compound  symmetry  case  method  remark  result
rhombohedral Pb$_2$STe(11-20)  R3m  10.6-Å-thick slab  HSE06  -  ionization potential 4.93 eV
cubic Rb$_2$MgCdF$_6$  Fm-3m  -  SevenNet-l3i5 (machine-learned potential)  -  bulk modulus B$_0$ 61 GPa
cubic Hf$_2$Ir  Fd-3m  Ti incorporated on the Hf sublattice (Ti$_{\mathrm{Hf}}$) (6-fold site), 1 of 16 replaced  r²SCAN  -  substitution energy E$_{sub}$ -0.07 eV
tetragonal Ba$_2$Sr$_2$Sb$_2$O  I4/mmm  Bi incorporated on the Sb sublattice (Bi$_{\mathrm{Sb}}$), 1 of 10 replaced  HSE06  -  substitution energy E$_{sub}$ 0.33 eV
trigonal BaCaIrZn$_6$  P3m1  -  BLYP  -  D(E) averaged from about 0.4 eV below to about 0.4 eV above E$_F$ 0.459 states/eV per atom
orthorhombic Ba$_2$Zn$_3$In$_4$Ga  C222  Sn incorporated on the In sublattice (Sn$_{\mathrm{In}}$) (site 2 of 3), 1 of 12 replaced  OFR2  -  D(E) averaged from about 0.4 eV below to about 0.4 eV above E$_F$ 0.375 states/eV per atom
tetragonal La$_2$Pt$_4$Ga$_3$Al  P-4m2  neutral Pt antisite on the La site (Pt$_{\mathrm{La}}$), 30-atom supercell, referenced to the pure elements  r²SCAN+rVV10  -  formation energy E$_f$ 3.52 eV
Ag2CuSnSe4  I-42m  (100) surface, 8.5 Å film  HSE06  -  electron work function 5.34 eV
tetragonal TaNb$_4$Mo$_5$(110)  P4/mmm  9.0-Å-thick slab  HISS  -  electron work function 4.65 eV
monoclinic Ga$_2$AlB$_2$P$_5$(010)  Cm  5.3-Å-thick slab  PBEsol  -  electron work function 5.40 eV
monoclinic Sr$_2$Bi$_2$O$_2$S$_3$  C2/m  -  HSE06  -  ρ 5.814 g/cm3; average nearest-neighbor distance ⟨d$_{NN}$⟩ 2.396 Å; length of lattice vector a 13.15 Å; b-axis length 3.975 Å; cell length c 9.569 Å; ∠(a, c) of the conventional cell 124.5 degrees
rhombohedral Cr$_4$BiSe$_8$  R-3m  Fe incorporated on the Cr sublattice (Fe$_{\mathrm{Cr}}$) (site 1 of 2), 1 of 8 replaced  r²SCAN  -  substitution energy E$_{sub}$ 1.23 eV
tetragonal Ga$_2$Sn$_4$BiAs  I-4  -  SevenNet-l3i5 (machine-learned potential)  -  ΔE$_f$ 0.07 eV/atom
orthorhombic LaCN$_2$F  Cmcm  P incorporated on the N sublattice (P$_{\mathrm{N}}$), 1 of 20 replaced  BEEF-vdW  doubtful: it includes the strain energy of another functional's geometry  substitution energy E$_{sub}$ 2.68 eV
VMo$_3$  -  slab cut parallel to the (010) plane, t$_{film}$ ≈ 9 Å, surface ∥ parent {110}_cubic  HSE06  -  electron work function 4.66 eV
trigonal Li$_2$ReBr$_6$  P-31m  2D sheet, number of layers: 2  LDA  not the ground state  magnetic moment 0.33 μB per atom